HSE06+D3 run on In3Ga3S2Te4 (Cm), sheet, 3 layers finished: average nearest-neighbor distance ⟨dNN⟩ = 2.582 Å, thickness between the outermost atoms = 21.73 Å, average interlayer spacing = 7.873 Å
PBEsol run on MgCo3Al2, thin (110)-oriented layer, ~8 Å thick, outermost Al replaced by Tl finished: average nearest-neighbor distance ⟨dNN⟩ = 2.458 Å, thickness between the outermost atoms = 7.911 Å, nearest-neighbour separation between a substitutional atom and the host film = 2.582 Å